- InGaZnO4 (R3m) with Ta on 25% of the Zn sites (3.1×10²¹ cm⁻³), crystal with Ga and Zn in separate layers, periodic array of neutral dopants, at the undoped r2SCAN lattice, second-lowest competing form, site symmetry 3m: r²SCAN (remark: not checked against measurements) energy relative to the preferred form with site symmetry m 0.06 eV, avg. NN bond length at the Ta atom 2.055 Å, shortest bond length around Ta 1.993 Å, maximum nearest-neighbor (NN) distance d$_{max}$ of Ta 2.227 Å, Ta off-center displacement 0.11 Å, spin magnetic moment per dopant atom 1.75 μ_B